Pd6Sn2Ge (space group P-6, No. 174) was studied in the RPA on a reaction (on r2SCAN's orbitals), where its energy released on reaction with solid S (RPA) equals 0.40 eV per S atom.